Simulation summary

HSE06 run on tetragonal SrTiO3 [I4/mcm], Co on Ti's site, charge 0, spin 1/2, about C1 symmetry, nucleus: Ti with 6 O at 1.89 to 2.04 Å, 3.89 Å from the atom with the most spin (remark: not checked against measurements; some of the distortion may be the host's own) finished: quadrupole coupling constant eQV_zz/h for titanium-47 = 6.10 MHz, asymmetry parameter η = 0.87